Task: estimate the HISS result for an O vacancy with added H near the interface of amorphous Al2O3 on monolayer WSe2 (1.7 Å into the amorphous Al2O3 from interface 1) (remark: one site in one model; not checked against measurements).
Answer: detachment energy of hydrogen as a free atom, with the charge state staying at +1 3.73 eV, binding energy relative to a free H atom, positive if bound, Fermi level at the gap center of 1L WSe2 2.77 eV and ΔEb (positive if bound) vs. a free H atom, EF = Ec of monolayer WSe2 1.86 eV

Task: estimate the r2SCAN meta-GGA result for N on O's site with added H near the interface of amorphous Al2O3 on amorphous In3GaZn2O8 (2.4 Å into the amorphous In3GaZn2O8 from interface 1) (remark: one site in one model; includes a wider rearrangement of the stack; the passivant doesn't stay bonded at the defect; not checked against measurements).
Answer: detachment energy of hydrogen as a free atom, with the charge state staying at +1 4.05 eV

Task: estimate the HSE06 hybrid DFT result for V_O + H near the interface of a-La2O3 on a-SiO2 (distance from interface 1 into the amorphous La2O3: 1.8 Å) (remark: one site in one model; the defect moves or rebonds away from this site; a lower structure may be missing; the passivant doesn't stay bonded at the defect; a nearby site is lower; a lower state of another sort isn't counted; includes a wider rearrangement of the stack; an unsure charge correction; not checked against measurements).
Answer: detachment energy of hydrogen as a free atom, with the charge state staying at +2 0.90 eV

Q: What does HISS give for tungsten on the gallium site with added hydrogen near the interface of a-HfO2 on a-InGaZnO4 (distance from interface 1 into the amorphous InGaZnO4: 1.4 Å) (remark: one site in one model; not checked against measurements)?
A: The detachment energy of hydrogen as a free atom, with the charge state staying at +1 is 3.54 eV and the detachment energy of hydrogen as a free atom, with the charge state staying at 0 is 3.50 eV.

Q: What does HSE06 hybrid DFT give for (V_O + H) near the interface of β-Ga2O3(-201) with overlying amorphous Al2O3 (3.3 Å into β-Ga2O3 from interface 1) (remark: one site in one model; the passivant doesn't stay bonded at the defect; not checked against measurements)?
A: The detachment energy of hydrogen as a free atom, with the charge state staying at +2 is 1.59 eV, the binding energy (positive if bound) relative to a free H atom (Fermi level at the VBM of β-Ga2O3) is 4.68 eV and the binding energy (positive if bound) relative to a free H atom (Fermi level at mid-gap of β-Ga2O3) is 2.59 eV.

Task: estimate the r2SCAN meta-GGA result for an O vacancy with added H near the interface of amorphous Al2O3 on amorphous SiO2 (2.1 Å into the amorphous Al2O3 from interface 1) (remark: one site in one model; not checked against measurements).
Answer: detachment energy of hydrogen as a free atom, with the charge state staying at +1 3.90 eV and detachment energy of hydrogen as a free atom, with the charge state staying at 0 2.35 eV

Task: estimate the r2SCAN meta-GGA result for a P vacancy with added H near the interface of Al2O3 on In-terminated InP(001) (distance into InP from interface 1: 2.0 Å (upper cation-terminated (001) face of InP, Al2O3 overlayer)) (remark: one site in one model; includes a wider rearrangement of the stack; not checked against measurements).
Answer: detachment energy of hydrogen as a free atom, with the charge state staying at +1 1.35 eV, detachment energy of hydrogen as a free atom, with the charge state staying at 0 2.56 eV, binding energy relative to an isolated H atom with the Fermi level at midgap of InP (positive = bound) 2.18 eV and Eb vs. free H atom (EF = Ec of InP, > 0 if bound) 2.54 eV

Task: estimate the HSE06 hybrid DFT result for a near-interface N dangling-bond defect (N bonded to two Si) with additional H in Si3N4/Si(001) (distance from interface 2 into the amorphous Si3N4: 0.1 Å) (remark: one site in one model; a lower structure may be missing; not checked against measurements).
Answer: detachment energy of hydrogen as a free atom, with the charge state staying at 0 4.74 eV, binding energy relative to an isolated H atom with the Fermi level at the Si valence band maximum (positive = bound) 4.74 eV, binding energy relative to an isolated H atom with the Fermi level at Si midgap (positive = bound) 4.23 eV and binding energy relative to an isolated H atom with the Fermi level at the Si conduction band minimum (positive = bound) 3.67 eV

Task: estimate the HISS result for a Ga vacancy with added H near the interface of Al2SiO5 on GaN(0001) (3.5 Å into the GaN from interface 1, the Ga face, (0001), of GaN against Al2SiO5) (remark: one site in one model; the defect moves or rebonds away from this site; includes a wider rearrangement of the stack; an unsure charge correction; not checked against measurements).
Answer: detachment energy of hydrogen as a free atom, with the charge state staying at +4 4.03 eV, detachment energy of hydrogen as a free atom, with the charge state staying at +3 4.25 eV and H BE w.r.t. isolated atom (Fermi level at GaN VB maximum, positive = bound) 4.03 eV

Task: estimate the r2SCAN meta-GGA result for Mg on Ga's site with added H near the interface of SiO2 on the polar faces of GaN (interface 1 (SiO2 on Ga-polar GaN(0001)), 3.5 Å into the GaN) (remark: one site in one model; not checked against measurements).
Answer: H BE w.r.t. isolated atom (Fermi level at GaN VB maximum, positive = bound) 3.42 eV, binding energy relative to an isolated H atom with the Fermi level at midgap of GaN (positive = bound) 2.24 eV and Eb vs. free H atom (EF = Ec of GaN, > 0 if bound) 1.06 eV

Task: estimate the HSE06 hybrid DFT result for Mg on Ga's site with added H near the interface of Si3N4 on the polar faces of GaN (0.9 Å into the GaN from interface 1, the Ga face, (0001), of GaN against Si3N4) (remark: one site in one model; its depth differs with its charge; not checked against measurements).
Answer: detachment energy of hydrogen as a free atom, with the charge state staying at 0 4.71 eV, H BE w.r.t. isolated atom (Fermi level at GaN VB maximum, positive = bound) 4.71 eV, binding energy relative to an isolated H atom with the Fermi level at midgap of GaN (positive = bound) 4.10 eV and Eb vs. free H atom (EF = Ec of GaN, > 0 if bound) 2.50 eV

Q: What does HSE06 hybrid DFT give for C on N's site with added H near the interface of Al2O3 on GaN(0001) (4.1 Å into the GaN from interface 1, the Ga face, (0001), of GaN against Al2O3) (remark: one site in one model; not checked against measurements)?
A: The detachment energy of hydrogen as a free atom, with the charge state staying at +1 is 3.22 eV, the detachment energy of hydrogen as a free atom, with the charge state staying at 0 is 3.37 eV, the H BE w.r.t. isolated atom (Fermi level at GaN VB maximum, positive = bound) is 3.30 eV, the binding energy relative to an isolated H atom with the Fermi level at midgap of GaN (positive = bound) is 2.51 eV and the Eb vs. free H atom (EF = Ec of GaN, > 0 if bound) is 0.90 eV.

Q: What does HISS give for a near-interface H-decorated C_Si defect in the polar-face SiO2/4H-SiC stack (distance from interface 2 6.4 Å, within 4H-SiC, (000-1) C-face in contact with SiO2) (remark: one site in one model; the passivant doesn't stay bonded at the defect; not checked against measurements)?
A: The detachment energy of hydrogen as a free atom, with the charge state staying at 0 is 1.72 eV, the BE vs. free H atom (EF at 4H-SiC VB edge, positive = bound) is 3.43 eV and the energy cost of removing the bound H as a free atom with EF at mid-gap of 4H-SiC is 1.72 eV.

Task: estimate the r2SCAN meta-GGA result for a Si vacancy with added H near the interface of pseudomorphic Si0.75Ge0.25 on Si(001) (3.4 Å into the Si0.75Ge0.25 from interface 1) (remark: one site in one model; a nearby site is lower; a lower state of another sort isn't counted; not checked against measurements).
Answer: detachment energy of hydrogen as a free atom, with the charge state staying at 0 2.97 eV, detachment energy of hydrogen as a free atom, with the charge state staying at -1 3.18 eV and H BE w.r.t. isolated atom (Fermi level at Si0.75Ge0.25 VB maximum, positive = bound) 2.97 eV

Task: estimate the HSE06 hybrid DFT result for oxygen vacancy with incorporated hydrogen near the interface of amorphous SiO2 on amorphous InGaZnO4, model 2 (distance from interface 1 into the amorphous SiO2: 5.7 Å) (remark: one site in one model; a nearby site is lower; a lower state of another sort isn't counted; not checked against measurements).
Answer: detachment energy of hydrogen as a free atom, with the charge state staying at 0 1.10 eV and energy released on binding a free H atom, with the Fermi level at the conduction-band minimum of amorphous InGaZnO4 1.68 eV

Task: estimate the r2SCAN meta-GGA result for nitrogen on the oxygen site with added hydrogen near the interface of a-HfO2 on a-In2O3 (distance from interface 1 into the amorphous In2O3: 2.3 Å) (remark: one site in one model; includes a wider rearrangement of the stack; the passivant doesn't stay bonded at the defect; not checked against measurements).
Answer: detachment energy of hydrogen as a free atom, with the charge state staying at +4 2.91 eV and detachment energy of hydrogen as a free atom, with the charge state staying at +3 3.83 eV